Simulation summary

Ca₃GaAl₂Sb [No. 44] was studied in SevenNet-l3i5 (machine-learned potential), where its G_Hill equals 17.86 GPa, its Young's modulus E in the Hill approximation equals 46.40 GPa, its Voigt-Reuss-Hill Poisson ratio ν_VRH equals 0.299, its longitudinal sound speed in the polycrystalline material equals 4.409 km/s, its aggregate shear-wave velocity VS equals 2.360 km/s and its Debye temperature derived from elastic moduli equals 261.4 K.
Within DFT-PBE, ScInS₃ (010) [No. 8] (thickness t = 5.7 Å) is found to have a surface energy per unit area of 0.42 J/m2.
Ge_Sn⁰ in ordered Sn₀.₅Ge₀.₅Se₂ [No. 164] (simulation box of 36 atoms) was studied in PBE+D3(BJ), where its mean outward displacement of first-shell atoms from the defect site equals -0.111 Å and its maximum atomic displacement in the host lattice equals 0.123 Å.
Within vdW-DF-C09, Va_Se⁰ (site 3 of 3) in ordered Sb₂Te₁.₅Se₁.₅ [No. 1] (30-atom supercell, elemental reference states) (remark: doubtful: it includes the strain energy of another functional's geometry) is found to have a formation energy E_f of 1.90 eV.
Va_N⁰ (next to 5 Hf and 1 Zr) in ordered Hf₀.₇₅Zr₀.₂₅N [No. 123] (32-atom supercell, elemental reference states) was studied in PET-MAD-S 1.6 (machine-learned potential), where its formation energy E_f equals 3.25 eV.
Sn_Al in chalcopyrite AgAlSe₂ (substitution level 1/8) was studied in MACE-MPA-0 (machine-learned potential), where its substitutional energy equals 1.68 eV.
Within MACE-MPA-0 (machine-learned potential), a neutral C vacancy (next to 4 Ge) in GeSiC2 [P3m1] (32-atom cell, from the pure elements) is found to have a formation energy E_f of 1.34 eV.
Within DFT-PBE, In_Sc⁰ in Sc₂InAlN₄ [No. 47] (32-atom supercell, elemental reference states) is found to have a formation energy E_f of 4.56 eV.
Ca₂ZrHfO₆ [No. 225] was studied in optB88-vdW, where its computed electronic band gap equals 3.55 eV.
Within PBE+D3, a sheet of Sb4Te5Se is found to have an E_mix (reference: Sb₂Se₃ and Sb₂Te₃ sheets of the same type) of -4.931 meV/atom.
Within DFT (LDA), SnPb3Se4 [Pm-3m] is found to have a heat of formation of -0.47 eV/atom.
GaSb (110) (thickness t = 8.8 Å) was studied in PET-MAD-S 1.6+D3(BJ) (machine-learned potential), where its surface energy per unit area equals 0.69 J/m2.
Within DFT-r2SCAN, Ca_Lu in cubic Laves phase LuAl₂ (substitution level 1/8) is found to have a substitutional energy of 0.76 eV.
Within rev-vdW-DF2, a sheet of SnPtS2Se2 [P2/m] (3 layers) is found to have a CBM effective mass of 0.77 m_0.
Within DFT-r2SCAN, the (110) surface of L10 NiFe [P4/mmm] (7.0 Å film) is found to have a magnetic moment of 1.87 Bohr magnetons per atom.
Within DFT-PBEsol, Mo₂WGeSi₅ [No. 8] is found to have a mean bond length at the W site for 10-fold coordination of 2.618 Å and a mean bond length at the Mo site for 10-fold coordination of 2.627 Å.
Within vdW-DF-cx, a thin film exposing the (111) face of PdAu₃ (~9 Å thick, outermost Au replaced by Fe) (remark: doubtful) is found to have a density of states N(E) averaged over approximately EF ± 0.2 eV of 0.726 states/eV per atom.
Within DFT-r2SCAN, In_Pb (4-fold site) in PbZnSSe [No. 156] (substitution level 1/8) (remark: doubtful) is found to have a net spin magnetization integrated over the cell of 0.222 μB and a maximum local spin moment of 0.023 μB.
Within rev-vdW-DF2, Mo_Pd in PdCo₂Si₆ [No. 164] (substitution level 1/4) is found to have a density of states N(E) averaged over approximately EF ± 0.4 eV of 0.284 states/eV per atom.
HfSe (11-20) [No. 187] (thickness t = 3.5 Å) was studied in DFT-r2SCAN, where its average nearest-neighbor distance equals 2.708 Å, its height difference between the highest and lowest nuclei in the film equals 2.667 Å and its shortest interatomic distance equals 2.708 Å.
W₄As₄IBr₃ [No. 6] was studied in r2SCAN+D3(BJ), where its heat of formation equals 0.03 eV/atom.
Within DFT-PBE, MnP-type NiSi (001) (thickness t = 11.3 Å) is found to have an average nearest-neighbor distance of 2.285 Å, a height difference between the highest and lowest nuclei in the film of 9.923 Å and a shortest interatomic distance of 2.259 Å.
Ga₃AlP₃As [No. 8] was studied in GFN1-xTB (tight binding), where its atomic volume equals 22.4 Å3/atom.
Hf4Ni4PbSi3 [P-43m] was studied in SevenNet-0 (machine-learned potential), where its G_Hill equals 41.71 GPa, its Young's modulus E in the Hill approximation equals 114.9 GPa, its highest Γ-point phonon frequency of the simulation cell equals 276.5 cm-1 and its alloy formation enthalpy from the F-43m parent compounds HfNiSi and HfNiPb equals 25.89 meV/atom.
A (001) slab of keatite (SiO₂) [No. 96] (thickness t = 9.1 Å) was studied in PBE0@PBE, where its computed electronic band gap equals 5.88 eV. Measurements on bulk SiO2 (amorphous, fused silica) find a band gap of 9.0 eV (298 K).
alpha-Nb₂C [No. 62] was studied in PET-MAD-S 1.6 (machine-learned potential), where its atomic volume equals 14.1 Å3/atom.
Within HSE06@PBE, an ultrathin sheet of W₂MoS₄Se₂ is found to have a computed electronic band gap of 2.12 eV.
Within DFT-r2SCAN, BaSrHf2O6 [P4/mmm] is found to have a computed electronic band gap of 4.25 eV.
Si₃CGe₂ (100) [No. 119] (thickness t = 7.2 Å) was studied in DFT-PBEsol, where its average nearest-neighbor distance equals 2.132 Å, its height difference between the highest and lowest nuclei in the film equals 6.296 Å and its shortest interatomic distance equals 1.844 Å.
In₃GaN₃As (11-20) [No. 156] (thickness t = 8.9 Å) was studied in r2SCAN+rVV10, where its computed electronic band gap equals 0.00 eV.
HgZnSeS [R3m] was studied in DFT-PBE (remark: doubtful), where its c44 equals 17.43 GPa, its Voigt-Reuss-Hill Poisson ratio ν_VRH equals 0.351, its longitudinal sound speed in the polycrystalline material equals 3.431 km/s, its aggregate shear-wave velocity VS equals 1.644 km/s and its Debye temperature derived from elastic moduli equals 187.8 K.
ordered GaSe₀.₇₅S₀.₂₅ [No. 156] was studied in r2SCAN+D3(BJ), where its unit cell dimension a equals 3.710 Å and its unit-cell parameter c equals 15.92 Å.